Calculated properties

Ag2Sc2USe6 (C2/m) / r2SCAN+rVV10 / average Ag Bader charge: 0.39 e / average Sc Bader charge: 1.79 e / average U Bader charge: 1.95 e / average Se Bader charge: -1.05 e
YZr5O12 (yttrium zirconium oxide) (P1) / r2SCAN shifted to the HSE06 gap / calculated excess of the optical onset over the energy gap: 0.05 eV / direct absorption onset at α = 10 μm⁻¹: 2.33 eV / direct optical absorption coefficient α at λ = 589 nm: 0.00 per μm / theoretical maximum power conversion efficiency of a 0.5 μm thick solar cell from direct absorption: 16.9 %
Sb3O4F (P2/c) / r2SCAN+SOC / valence-band spin splitting Δv: 0.00 meV / spin-splitting parameter α of the valence band: 0.00 eV Å / CB spin splitting: 0.00 meV / spin-splitting strength α in the conduction band: 0.00 eV Å
intermetallic YVFe11 (Imm2) / DFT (r2SCAN) / K0: 144 GPa
BaSrYWO6 (P-1) / r2SCAN+U / modulus of the W atomic spin moment with SO coupling: 0.41 μ_B
MnAl2I6Br2 (C2/m) / r2SCAN+U+rVV10 / volume per atom: 39 Å3/atom
BiSb3Te3S3 (Cm) / r2SCAN+rVV10 / density: 5.88 g/cm^3
SrCaRh2Si2 (P4mm) / DFT (r2SCAN) / mean Sr Bader volume: 23.3 Å^3 / mean Ca Bader volume: 17.5 Å^3 / mean Rh Bader volume: 19.8 Å^3 / mean Si Bader volume: 26.6 Å^3
In2CrF5 (indium chromium fluoride) (P-1) / r2SCAN+U / mean In Bader volume: 27.4 Å^3 / mean Cr Bader volume: 7.5 Å^3 / mean F Bader volume: 14.0 Å^3
intermetallic Ti6IrIn (Pm-3) / DFT (r2SCAN) / Vzz(Ti): -4.51 ×10²¹ V/m² / (Vxx − Vyy)/Vzz at the Ti site: 0.66 / absolute value of eQV_zz/h at the titanium nucleus: 26.9 MHz / position of the highest-frequency peak in the titanium NQR spectrum: 5.50 MHz / Vzz(In): 0.45 ×10²¹ V/m² / (Vxx − Vyy)/Vzz at the In site: 0.00
La4CoSnBi (Cmcm) / DFT (r2SCAN) / dNN(La–Co): 2.51 angstrom / dNN(La–Sn): 3.29 angstrom / dNN(La–Bi): 3.35 angstrom
intermetallic CrAu8 (I4/mmm) / DFT (r2SCAN) / PDOS(EF) of chromium 3d orbitals per eV per atom of Cr: 0.29 / PDOS(EF) of gold 5d orbitals per eV per atom of Au: 0.090
C14H10BrN3O3S (P-1) / r2SCAN+rVV10 / conduction-band density-of-states effective mass: 5.6 m_e / effective conduction band density of states (300 K): 3.4e+20 cm⁻³ / splitting between the lowest and second-lowest conduction bands: 0.13 eV / hole effective mass: 12 m_e / hole density-of-states effective mass: 9.4 m_e / effective valence band density of states (300 K): 7.2e+20 cm⁻³
Ca6Pt2Au (Immm) / DFT (r2SCAN) / C44: 9.2 GPa / C55: 35.1 GPa / C66: 8.8 GPa
KCu4F8 (potassium copper fluoride) (C2/m) / r2SCAN+U / average K Bader charge: 0.92 e / average Cu Bader charge: 1.26 e / average F Bader charge: -0.75 e
intermetallic SrPdBi (P-6m2) / r2SCAN+rVV10 / PDOS(EF) of strontium 4d orbitals per eV per atom of Sr: 0.25 / PDOS(EF) of palladium 4d orbitals per eV per atom of Pd: 0.27 / PDOS(EF) of bismuth 6s orbitals per eV per atom of Bi: 0.016 / PDOS(EF) of bismuth 6p orbitals per eV per atom of Bi: 0.72
intermetallic Ba8PtGa2 (C2/m) / r2SCAN+rVV10 / density of states at the Fermi level with spin-orbit coupling: 0.67 per eV per atom
LaSb2P (Pm) / hybrid DFT (HSE06) / calculated energy gap including spin-orbit interaction: 0.00 eV
intermetallic Y3Pt2Zn9 (Immm) / DFT (r2SCAN) / plasma energy: 3.65 eV / Fermi velocity vF (rms): 4.62 ×10⁵ m/s / ρλ: 18.7 ×10⁻¹⁶ Ω m² / lowest plasma frequency ωp: 2.69 eV / largest intraband plasma frequency: 4.74 eV / resistivity scaling figure of merit ρλ for the best axis: 11.7 ×10⁻¹⁶ Ω m²
Hf2AuC (Cmcm) / DFT (r2SCAN) / mean Hf Bader volume: 13.3 Å^3 / mean Au Bader volume: 23.7 Å^3 / mean C Bader volume: 13.9 Å^3
TbFeSi (terbium iron silicide) (P4/nmm) / DFT (r2SCAN) / Vzz(Fe): -0.51 ×10²¹ V/m² / (Vxx − Vyy)/Vzz at the Fe site: 0.68 / Vzz(Si): 0.64 ×10²¹ V/m² / (Vxx − Vyy)/Vzz at the Si site: 0.56
Ra3Am2MoO9 (radium americium molybdenum oxide) (P-3m1) / DFT (r2SCAN) / net spin moment: 0.8 μ_B/atom
Na3LuBr6 (sodium lutetium bromide) (P-31c) / r2SCAN+rVV10 / calculated smallest direct gap: 5.28 eV
intermetallic LaCoAl6 (P4/mmm) / DFT (r2SCAN) / dNN(Co–Al): 2.47 angstrom / nearest-neighbour spacing d(Al–Al): 2.51 angstrom / dNN(La–Al): 3.23 angstrom
Na2FeGeF6 (P1) / r2SCAN+U / F 2p orbital occupancy per atom: 5.7 / DOS-weighted average of E − E_VBM over occupied F 2p states: -4.94 eV
Rb3CoRh2Se6 (rubidium cobalt rhodium selenide) (C2/m) / DFT (r2SCAN) / E above hull: 47 meV atom⁻¹ / cohesive energy Ec: 3.53 eV per atom / density: 5.85 g/cm^3
intermetallic ZrCoRhAl (F-43m) / DFT (r2SCAN) / Al 3p orbital occupancy per atom: 2.4 / centroid of the occupied Al 3p PDOS (EF = 0): -3.23 eV
LaNiCuSn2 (P4/nmm) / DFT (r2SCAN) (remark: metallic, and in good metals electrons carry most of the heat) / ratio of bulk to shear moduli (K/G): 2.60 / longitudinal speed of sound: 4.23 km/s / shear wave velocity: 2.13 km/s / mean sound velocity vm: 2.39 km/s / θ_Debye: 259 K / minimum lattice thermal conductivity: 0.62 W/(m K)
intermetallic La2MgPt3Al4 (P-4m2) / DFT (r2SCAN) / width of the energy range where the principal components of Re ε differ in sign: 0.00 eV / interband ε2 averaged over 800–2500 nm: 37
Sr6BiAl(BO3)6 (R-3) / DFT (r2SCAN) / electron effective mass m*: 5.50 m_e
Pb2Hf3S8 (C2/m) / r2SCAN+rVV10 / average Pb Bader charge: 1.18 e / average Hf Bader charge: 2.25 e / average S Bader charge: -1.14 e
intermetallic Y3Pt2Zn4 (C2/m) / DFT (r2SCAN) / width of the energy range where the principal components of Re ε differ in sign: 0.00 eV / interband ε2 averaged over 800–2500 nm: 42